Calculated properties

formula & system & functional & remark & result \\
\hline
gaseous WF2 & name: tungsten difluoride & ωB97X-D3(BJ) & a ground state's spin is unsure & harmonic wavenumber (mode 1 of 4 in ascending order) 76 cm-1; harmonic wavenumber (mode 2 of 4 in ascending order) 80 cm-1; harmonic wavenumber (mode 3 of 4 in ascending order) 724 cm-1; harmonic wavenumber (mode 4 of 4 in ascending order) 735 cm-1 \\
3-hexyne adsorbed on W(110), with half a layer of O in threefold hollows (2×1) & intact molecule, surface coverage 0.88 nm^-2 & vdW-DF2 & not checked against measurements; a bond of the surface opens & adsorption energy (negative if bound) -2.06 eV \\